Simulation summary

tetragonal Ni-Pd-Cu compound Ni₄Pd₅Cu [No. 83], double counting: fixed, bands: pbesol, kelvin: 600 | PBEsol+DMFT at 600 K with a fixed double counting, paramagnetic | paramagnet's gap by DMFT: 0.0 eV | mass enhancement by DMFT: 2.11 | electronic heat capacity coefficient γ by DMFT, per formula unit: 123.5 mJ/(mol K²) | paramagnet's largest lasting local moment along one axis by DMFT: 0.58 μB | largest instantaneous local moment along one axis by DMFT: 1.06 μB
trigonal Nb-Mn-Zn-Al compound Nb₄Mn₆ZnAl [No. 164], double counting: fixed, bands: r2scan, kelvin: 600 | r2SCAN+DMFT at 600 K with a fixed double counting, paramagnetic | paramagnet's gap by DMFT: 0.0 eV | paramagnet's largest lasting local moment along one axis by DMFT: 0.94 μB | largest instantaneous local moment along one axis by DMFT: 2.23 μB
L10 iron palladium | PBEsol+DMFT at 600 K with a fixed double counting, paramagnetic | paramagnet's gap by DMFT: 0.0 eV | largest instantaneous local moment along one axis by DMFT: 2.93 μB | paramagnet's largest lasting local moment along one axis by DMFT: 2.77 μB
trigonal VPdSb₂ (vanadium palladium antimonide) [No. 164], double counting: fixed, bands: r2scan, kelvin: 600 | r2SCAN+DMFT at 600 K with a fixed double counting, paramagnetic | paramagnet's gap by DMFT: 0.0 eV | paramagnet's largest lasting local moment along one axis by DMFT: 1.32 μB | largest instantaneous local moment along one axis by DMFT: 2.26 μB
orthorhombic V-Pd compound VPd₅ [No. 65], double counting: fixed, bands: pbesol, kelvin: 600 | PBEsol+DMFT at 600 K with a fixed double counting, paramagnetic | paramagnet's gap by DMFT: 0.0 eV | mass enhancement by DMFT: 1.59 | electronic heat capacity coefficient γ by DMFT, per formula unit: 29.6 mJ/(mol K²) | paramagnet's largest lasting local moment along one axis by DMFT: 1.03 μB | largest instantaneous local moment along one axis by DMFT: 2.13 μB
hexagonal WNb₇Ti₂Se₁₄S₂ [No. 187], double counting: fixed, bands: r2scan, kelvin: 600 | r2SCAN+DMFT at 600 K with a fixed double counting, paramagnetic | paramagnet's gap by DMFT: 0.0 eV | paramagnet's largest lasting local moment along one axis by DMFT: 0.82 μB
Fe4CoPd3Al8 [I4/mmm], double counting: fixed, bands: pbesol, kelvin: 600 | PBEsol+DMFT at 600 K with a fixed double counting, paramagnetic | paramagnet's gap by DMFT: 0.0 eV | mass enhancement by DMFT: 2.04 | electronic heat capacity coefficient γ by DMFT, per formula unit: 37.9 mJ/(mol K²) | paramagnet's largest lasting local moment along one axis by DMFT: 0.88 μB | largest instantaneous local moment along one axis by DMFT: 1.85 μB
orthorhombic Fe₂LuGeC [No. 63], double counting: fixed, bands: pbesol, kelvin: 600 | PBEsol+DMFT at 600 K with a fixed double counting, paramagnetic | paramagnet's gap by DMFT: 0.0 eV | mass enhancement by DMFT: 2.14 | electronic heat capacity coefficient γ by DMFT, per formula unit: 35.2 mJ/(mol K²) | paramagnet's largest lasting local moment along one axis by DMFT: 0.74 μB | largest instantaneous local moment along one axis by DMFT: 1.87 μB